Computed values

r2SCAN run on In4Ge (#12) finished: elastic tensor component C11 = 56.9 GPa, elastic tensor component C12 = 43.8 GPa, elastic tensor component C13 = 29.8 GPa, elastic tensor component C22 = 51.7 GPa, elastic tensor component C23 = 32.6 GPa, elastic tensor component C33 = 72.7 GPa
r2SCAN run on 15R-ZnS finished: elastic tensor component C11 = 128 GPa, elastic tensor component C12 = 58.9 GPa, elastic tensor component C13 = 44.9 GPa, elastic tensor component C33 = 151 GPa, elastic tensor component C44 = 29.9 GPa, elastic tensor component C14 = 2.6 GPa